| compound | space group | system | method | remark | result | observed |
|---|---|---|---|---|---|---|
| wurtzite-derived Zn2PN3 | - | - | rev-vdW-DF2 | doubtful: it includes the strain energy of another functional's geometry | formation energy -0.46 eV per atom | - |
| La2PdCu | Amm2 | (010) surface, 5.9 Å film | vdW-DF2 | doubtful: it includes the strain energy of another functional's geometry | surface energy 0.83 J/m² | - |
| HfSnS4 | C2/m | neutral Hf interstitial, 36-atom cell, from the pure elements | MACE-MPA-0+D3(BJ) (machine-learned potential) | - | formation energy -3.36 eV | - |
| LiAgGa2S4 | I-42m | Sn_Ga, 1/8 substitution | DFT (r2SCAN) | - | lattice constant a 5.342 Å; lattice constant c 11.83 Å; mean distance from the doped site to its 4 nearest neighbours 2.557 Å; change in volume per atom 2.640 % | - |
| BaRhIn2 | - | thin (001)-oriented layer, approx. thickness 8 Å, Mg instead of the outermost In | DFT (r2SCAN) | - | work function 3.35 eV | - |
| ScZnIn | P63mc | - | DFT (r2SCAN) | - | lattice constant a 4.492 Å; lattice constant c 6.896 Å; density 6.207 g/cm³; mean distance to the nearest neighbour 2.742 Å; shortest distance between two atoms 2.664 Å | - |
| BaAgSn | P213 | (001) surface, 14.5 Å film | TASK | - | density of states within about 0.2 eV of the Fermi level 0.483 states/eV per atom | - |
| (010)-oriented Mg2Ir3Zn3 surface | Amm2 | 17.8 Å thin film | DFT (LDA) | doubtful | work function 4.62 eV | - |
| (100)-oriented V2Ni3 surface | Cmcm | 6.3 Å thin film | MEAM (force field) | - | surface energy 2.37 J/m² | - |
| CaZrN2 | R-3m | neutral H interstitial, 28-atom cell, from the pure elements | DFT (r2SCAN) | - | formation energy 0.82 eV | - |
| HfZr2Rh2NiAl3 | Amm2 | (010) surface, 6.1 Å film | hybrid DFT (HSE06) | doubtful | density of states within about 0.2 eV of the Fermi level 0.734 states/eV per atom | - |
| Pt4Ag2Se5S | Cm | - | PET-OMat-S+D3(BJ) (machine-learned potential) | - | shear modulus (Hill average) 25.27 GPa; Young's modulus (Hill average) 68.25 GPa; highest zone-centre vibration of the computed cell 330.2 cm⁻¹; energy of mixing from Pt2AgSe3 and Pt2AgS3 in the P-3m1 structure 3.280 meV/atom; Poisson's ratio (Hill average) 0.350; longitudinal speed of sound in a polycrystal 3.304 km/s | - |
| SrZn3Ga2 | P6/mmm | - | DFT (LDA) | - | density of states within about 0.4 eV of the Fermi level 0.333 states/eV per atom | - |
| LaZn5Ga7 | C2 | neutral Vac_Ga (next to 5 Ga, 2 La and 5 Zn), supercell size: 26 atoms, reference: pure elements | hybrid DFT (HSE06) | doubtful: it includes the strain energy of another functional's geometry | formation energy -0.24 eV | - |
| (101)-oriented scheelite-type LuVO4 surface | - | 13.5 Å thin film | HISS | - | calculated band gap 5.24 eV | bulk LuVO4 (I41/amd): band gap 3.8 eV (single crystal) |
| Sc5Cu4Al | - | thin (101)-oriented layer, ~13 Å thick ({510} of the parent cubic lattice), outermost Cu replaced by Pd | DFT (r2SCAN) | - | magnetic moment 0.07 μB per atom | - |
| Mo2InGaO8 | C2 | - | DFT-PBEsol | - | magnetic moment 0.00 μB per atom | - |
| HfZrSSe3 | Cm | - | mBEEF | - | calculated smallest direct gap 0.933 eV | - |
| WIr3Co2 | - | (110) film, about 8 Å thick (on the ordered crystal's own axes) | hybrid DFT (HSE06) | - | density of states within about 0.2 eV of the Fermi level 0.467 states/eV per atom; spin polarisation near the Fermi level -2.60 %; largest spin moment on one atom 2.336 μB | - |
| Pd4Au4Bi | - | thin (100)-oriented layer, film thickness ~9 Å, plane indexed on the ordered lattice, Li replacing the outermost Au atoms | DFT-PBEsol | - | mean distance to the nearest neighbour 2.746 Å; height between the outermost atoms 7.082 Å; distance from a replaced site to the nearest atom of the rest of the film 2.742 Å | - |
| (100)-oriented Fe13Si2 surface | C2/m | 11.3 Å thin film | SevenNet-l3i5 (machine-learned potential) | - | surface energy 2.05 J/m² | - |
| In2Al3PAs4 | R3m | Ga_In (site 2 of 2), 1/8 substitution | DFT-PBEsol | - | calculated widest gap near the Fermi level 0.631 eV; calculated gap between filled and empty levels 0.631 eV | - |
| GdLa2O3 | P-3m1 | (10-10) surface, 12.2 Å film | hybrid DFT (HSE06) | doubtful: it includes the strain energy of another functional's geometry | surface energy 0.99 J/m² | - |
| (11-20)-oriented IrCo4Ag3 surface | P3m1 | 5.3 Å thin film | hybrid DFT (HSE06) | - | work function 4.31 eV | - |